Crystal; Case; Method; Remark; Net Rh growth per cycle (300 °C) [atoms/nm²]; Net Rh growth per cycle (400 °C) [atoms/nm²]
thermal ALD of Rh on Rh(111) using Rh(Me-amd)(CO)2 and CH3CH2OH; doses: 10 Pa for 2 s then 100 Pa for 10 s, with 5 s purges, Me-amd: N,N'-dimethylacetamidinate; a mean-field microkinetic model on rev-vdW-DF2 (worse than guessing on published processes); "this model missed its lab check; the model has no sink for the precursor's carbon, so any that stays limits growth; unlimited, CVD-like growth from an endless supply of gas, with solid C favoured"; 3.4; 28